First-principles data

[HSE06 on r2SCAN geometries] amorphous In-Ga-Zn oxide (In:Ga:Zn = 3:1:2), O atom (bonded to 3 In and 1 Zn; 2.82 Å from the defect) at an O vacancy (charge +2; the missing O was bonded to 1 In, 2 Ga and 1 Zn; nearest metals Zn at 2.2 Å, Ga at 2.3 Å, Ga at 2.4 Å, In at 2.5 Å and Zn at 3.4 Å) (remark: such values missed their lab check; a learned potential made the glass): C_Q(¹⁷O) = -3.23 MHz
[HSE06 on r2SCAN geometries] a-InGaZnO₄ obtained at a quenching rate of 270 K ps⁻¹, O atom (bonded to 1 In and 2 Ga; 3.52 Å from the defect) at an O vacancy with one H 3.6 Å away (charge -1; as H on metal; the missing O was bonded to 2 In and 1 Ga; the metals nearest to the vacant site are Zn at 1.5 Å, In at 1.9 Å, Zn at 2.1 Å, Zn at 2.6 Å and Ga at 3.0 Å) (remark: such values missed their lab check; a learned potential made the glass; metals trap two of the electrons, and in HSE06 such forms are almost never as stable as charge +1; includes a lasting rearrangement of the glass): C_Q(¹⁷O) = 3.38 MHz
[HSE06 on r2SCAN geometries] amorphous In-Ga-Zn oxide (In:Ga:Zn = 2:1:2), O atom (bonded to 3 In and 1 Ga; 3.98 Å from the defect) at an O vacancy (charge +2; the missing O was bonded to 1 In, 1 Ga and 1 Zn; nearest metals Ga at 1.9 Å, Zn at 2.0 Å, In at 2.6 Å, Ga at 3.3 Å and Ga at 3.3 Å) (remark: such values missed their lab check; a learned potential made the glass; includes a lasting rearrangement of the glass): C_Q(¹⁷O) = -2.76 MHz
[HSE06 on r2SCAN geometries] amorphous ternary oxide containing indium and zinc in a mole ratio of 2 to 1, O atom (bonded to 3 In and 1 Zn; 3.26 Å from the defect) at an O vacancy holding one H (charge +1; as H on metal; the missing O was bonded to 3 In; nearest metals In at 2.0 Å, In at 2.3 Å, In at 3.4 Å, In at 3.6 Å and In at 3.8 Å) (remark: such values missed their lab check; a learned potential made the glass): C_Q(¹⁷O) = 2.25 MHz
[HSE06 on r2SCAN geometries] amorphous Ga-Zn oxide (Ga:Zn = 2:1), O atom (bonded to 3 Ga; to 2 Ga and 1 Zn without the defect; 3.74 Å from the defect) at an O vacancy (charge +2; the missing O was bonded to 2 Ga and 1 Zn; nearest metals Ga at 2.3 Å, Ga at 2.5 Å, Ga at 2.6 Å, Zn at 3.1 Å and Ga at 3.4 Å) (remark: such values missed their lab check; a learned potential made the glass): C_Q(¹⁷O) = -5.05 MHz
[LAK on r2SCAN geometries] amorphous ternary oxide containing gallium and zinc in a mole ratio of 1 to 1, O atom (bonded to 2 Ga and 1 Zn at 1.82 to 2.05 Å), defect-free, quenched sample 5 (remark: such values missed their lab check; a learned potential made the glass): C_Q(¹⁷O) = 5.04 MHz
[LAK on r2SCAN geometries] a-InGaZnO (In:Ga:Zn = 3:1:1), O atom (bonded to 3 In and 1 Zn at 2.09 to 2.19 Å), defect-free, quenched sample 6 (remark: such values missed their lab check; a learned potential made the glass): C_Q(¹⁷O) = -1.69 MHz
[LAK on r2SCAN geometries] amorphous ternary oxide containing indium and gallium in a mole ratio of 2 to 1, O atom (bonded to 3 In and 1 Ga; 3.66 Å from the defect) at interstitial H (charge +1; as a hydroxyl; nearest metals In at 2.3 Å, In at 2.6 Å, In at 2.7 Å, In at 2.7 Å and Ga at 3.0 Å) (remark: such values missed their lab check; a learned potential made the glass; the sign means little, as η is near 1): C_Q(¹⁷O) = -2.90 MHz
[r2SCAN with semicore states] amorphous ternary oxide containing gallium and zinc in a mole ratio of 1 to 5, O atom (bonded to 1 Ga and 3 Zn at 1.82 to 2.38 Å), defect-free, quenched sample 7 (remark: such values missed their lab check; a learned potential made the glass): C_Q(¹⁷O) = 3.80 MHz
[r2SCAN meta-GGA] a-Ga₂O₃, O atom (bonded to 3 Ga; to 4 Ga without the defect; 2.19 Å from the defect) at an O vacancy (charge +2; the missing O was bonded to 3 Ga; nearest metals Ga at 2.1 Å, Ga at 2.1 Å, Ga at 2.2 Å, Ga at 3.1 Å and Ga at 3.1 Å) (remark: such values missed their lab check; a learned potential made the glass): C_Q(¹⁷O) = 4.05 MHz, quadrupole asymmetry parameter η = 0.29
[r2SCAN meta-GGA] amorphous ternary oxide containing indium and zinc in a mole ratio of 5 to 1, O atom (bonded to 3 In and 1 Zn; 3.67 Å from the defect) at an O vacancy holding one H (charge +1; as H on metal; the missing O was bonded to 4 In; nearest metals In at 2.0 Å, In at 2.4 Å, In at 2.4 Å, In at 2.9 Å and In at 3.4 Å) (remark: such values missed their lab check; a learned potential made the glass): C_Q(¹⁷O) = 1.48 MHz, quadrupole asymmetry parameter η = 0.76
[LAK on r2SCAN geometries] amorphous ternary oxide containing indium and zinc in a mole ratio of 1 to 1, O atom (bonded to 2 In and 1 Zn; 3.41 Å from the defect) at an O vacancy with one H 2.0 Å away (charge -1; as H on metal; the missing O was bonded to 1 In and 3 Zn; the metals nearest to the vacant site are In at 1.6 Å, Zn at 1.9 Å, Zn at 2.1 Å, Zn at 2.6 Å and Zn at 3.3 Å) (remark: such values missed their lab check; a learned potential made the glass; it may ionize in a larger cell; metals trap two of the electrons, and in HSE06 such forms are almost never as stable as charge +1): C_Q(¹⁷O) = 5.02 MHz
[HSE06 on r2SCAN geometries] a-InGaZnO (In:Ga:Zn = 1:3:6), O atom (bonded to 4 Zn; 3.60 Å from the defect) at an O vacancy (charge +2; the missing O was bonded to 1 Ga and 3 Zn; nearest metals Zn at 2.0 Å, Zn at 2.1 Å, Zn at 2.1 Å, Ga at 2.5 Å and Zn at 3.2 Å) (remark: such values missed their lab check; a learned potential made the glass; the sign means little, as η is near 1): C_Q(¹⁷O) = 1.91 MHz
[r2SCAN with semicore states] amorphous ternary oxide containing indium and zinc in a mole ratio of 1 to 2, O atom (bonded to 1 In and 3 Zn at 1.94 to 2.12 Å), defect-free, quenched sample 3 (remark: such values missed their lab check; a learned potential made the glass): C_Q(¹⁷O) = -1.58 MHz
[HSE06 on r2SCAN geometries] amorphous ternary oxide containing indium and gallium in a mole ratio of 1 to 2, O atom (bonded to 1 In and 2 Ga; 3.32 Å from the defect) at interstitial H (charge +1; as a hydroxyl; nearest metals Ga at 2.3 Å, Ga at 2.5 Å, Ga at 2.6 Å, In at 2.8 Å and In at 2.9 Å) (remark: such values missed their lab check; a learned potential made the glass): C_Q(¹⁷O) = 6.17 MHz
[HSE06 on r2SCAN geometries] a-InGaZnO (In:Ga:Zn = 1:3:2), O atom (bonded to 2 Ga and 2 Zn; 3.63 Å from the defect) at interstitial H (charge +1; as a hydroxyl; nearest metals Ga at 2.5 Å, Ga at 2.5 Å, Ga at 3.3 Å, Zn at 3.4 Å and Ga at 3.5 Å) (remark: such values missed their lab check; a learned potential made the glass): C_Q(¹⁷O) = 3.06 MHz